First-principles data

We ran TASK on interstitial H near the interface of Al2O3 on As-terminated In0.5Ga0.5As(001) (0.3 Å into the amorphous Al2O3 from interface 2, the lower As-terminated (001) face of In0.5Ga0.5As against Al2O3, bonded to 1 O at charge +1, bonded to 2 Al at charge -1) (remark: one site in one model; includes a wider rearrangement of the stack; its depth differs with its charge; the same calculation in HSE06 missed its lab check) and found that its transition level above valence band of In0.5Ga0.5As (+1/-1) is 0.22 eV.